crystal & symmetry & system & theory & result \\
\hline
BaAg2Al & P6_3/mmc, #194 & Pd dopant on an Ag site, 1 in 16 & HISS & average DOS within approximately ±0.4 eV of the Fermi level 0.453 states/eV per atom \\
ScZr12Zn3 & P4/mmm & - & DFT-PBEsol & average DOS within approximately ±0.4 eV of the Fermi level 1.026 states/eV per atom \\
Sc4PtAu2Zn & R-3m, #166 & - & DFT-PBEsol & average DOS within approximately ±0.4 eV of the Fermi level 0.732 states/eV per atom \\
MgLa2Ni4Ge3 & P-4m2 & neutral Ge vacancy (4-fold site), 30-atom cell & DFT-HSE06 & average DOS within approximately ±0.4 eV of the Fermi level 0.539 states/eV per atom \\
AgRh3Ni3Pt2 & Cm, #8 & - & DFT-PBEsol & average DOS within approximately ±0.4 eV of the Fermi level 1.564 states/eV per atom; spin polarization near the Fermi level -16.13 %; largest atomic spin magnetic moment 0.626 Bohr magnetons; energy relative to the composition-weighted average of AgRh3Pt5 and AgRh3Ni5 in their Fmm2 forms -14.90 meV per atom \\
Ti2Ga & I4/mmm, #139 & neutral antisite Ti on the Ga sublattice, 27-atom cell & OFR2 & average DOS within approximately ±0.4 eV of the Fermi level 0.909 states/eV per atom \\
Ti4O5 & I4/m & Nb substituting for Ti, 1 in 16 & DFT-r2SCAN & average DOS within approximately ±0.4 eV of the Fermi level 0.435 states/eV per atom \\
Ba3SrPt & R-3m, #166 & Ca dopant on a Sr site, 1 in 7 & HISS & average DOS within approximately ±0.4 eV of the Fermi level 0.636 states/eV per atom \\
YSc2InN & P4/mmm, #123 & - & r2SCAN+rVV10 & average DOS within approximately ±0.4 eV of the Fermi level 0.475 states/eV per atom \\
Ir3Co & P-6m2 & Fe substituting for Ir (next to 12 Ir), 1 in 27 & DFT-PBEsol & average DOS within approximately ±0.4 eV of the Fermi level 1.148 states/eV per atom; spin polarization near the Fermi level 2.59 %; total spin magnetic moment of the cell 19.12 Bohr magnetons; largest atomic spin magnetic moment 2.524 Bohr magnetons \\
SrLaAuIn & F-43m & neutral In vacancy, 32-atom cell & DFT-PBEsol & average DOS within approximately ±0.4 eV of the Fermi level 0.658 states/eV per atom \\
Mg3Sc3Rh2 & P-62m, #189 & neutral antisite Sc on the Mg sublattice, 24-atom cell & DFT-PBEsol & average DOS within approximately ±0.4 eV of the Fermi level 0.778 states/eV per atom \\
Th5Pb4 & P6_3/mcm, #193 & Sb dopant on a Pb site (9-fold site), 1 in 16 & DFT-HSE06 & average DOS within approximately ±0.4 eV of the Fermi level 0.564 states/eV per atom \\
TiPd3 & I4/mmm & neutral Ti vacancy, 32-atom cell & r2SCAN+SOC & average DOS within approximately ±0.4 eV of the Fermi level 0.693 states/eV per atom \\
CaCoSi & P4/nmm & Mn substituting for Co, 1 in 8 & mBEEF & average DOS within approximately ±0.4 eV of the Fermi level 0.572 states/eV per atom \\
ordered Ta0.6Nb0.4W & P2/m, #10 & - & DFT-HSE06 & average DOS within approximately ±0.4 eV of the Fermi level 0.682 states/eV per atom \\